Formula, System, Method, Remark, Arrhenius Ea for molecular desorption at 250 °C [eV], log10 of the molecular desorption rate constant in s⁻¹ at 150 °C, log10 of the molecular desorption rate constant in s⁻¹ at 250 °C, log10 of the molecular desorption rate constant in s⁻¹ at 350 °C
amorphous SiO2 with 4.1 OH per nm², "(1-ethyl-1,4-cyclohexadiene)(ethylbenzene)ruthenium adsorbed on a full inhibitor layer of butylphosphonic acid (bound by BuPO3H2 + OH* → PC4H10O3* + H2O; 3.4 per nm²), 1.45 nm² cell", transition-state theory on HSE06-D3(BJ)//r²SCAN+rVV10, not checked against measurements; one patch of a glass that a learned potential made; the slab has a lower form; with estimated vibrations, 0.75, 10.2, 11.9, 13.0